Computed values

With HSE06, we obtain for Ga$_{3}$NO$_{3}$ (R$\bar{3}$m) a computed smallest direct band-gap energy E$_{g}$,dir of 3.47 eV. With r2SCAN, we obtain for Sc4P3Se (Cmmm) a bulk modulus B of 100 GPa. With r2SCAN, we obtain for B$_{2}$BaF$_{8}$ (C2/m) (spin polarization neglected) an E$_{form}$ of -3.50 eV/atom. Calculations on Pd$_{5}$Sc$_{3}$ (Cmmm) with r2SCAN yield an E$_{form}$ of -0.90 eV/atom. Calculations on La$_{3}$MgO (Pm$\bar{3}$m) with r2SCAN yield a mean atomic volume of 26.9 Å³/atom. Calculations on the (110) facet of CuZr$_{2}$ (I4/mmm) with r2SCAN yield an electron work function of 3.84 eV. Calculations on Al$_{2}$BeN$_{4}$Si (I$\bar{4}$2m) with DD-r²SCANH yield a computed bandgap of 5.71 eV. With strained cells' levels (r²SCAN, without spin-orbit coupling), we obtain for CdMgSeTe (R3m) a deformation potential Ξ of the conduction band of 3.4 eV. Calculations on alpha′-Ag$_{3}$In (Pm$\bar{3}$m) with r2SCAN yield a net magnetic moment μ of 0.00 μB/atom. With r2SCAN, we obtain for IrNb (Pmma) a net magnetic moment μ of 0.00 μB/atom. With r²SCAN+rVV10, we obtain for SbSe$_{6}$Te$_{2}$ (P$\bar{3}$1m) a mean atomic volume of 27.1 Å³/atom. With HSE06, we obtain for Cu3In3SiSe8 (P-4) a net magnetic moment μ of 0.00 μB/atom. Calculations on Mo$_{2}$O$_{3}$ (P4/mbm) with r²SCAN+rVV10 yield a net magnetic moment μ of 0.00 μB/atom. Calculations on Ag$_{2}$GeO$_{3}$ (P2$_{1}$2$_{1}$2$_{1}$) with r2SCAN yield a net magnetic moment μ of 0.00 μB/atom. With r2SCAN, we obtain for the (10-2) surface of Ag5Au4Zn2 (P2/m) a surface energy σ of 0.91 J m-2. With r2SCAN, we obtain for K$_{4}$O$_{5}$Te (I4) a G of 15 GPa and an elastic modulus of 39 GPa.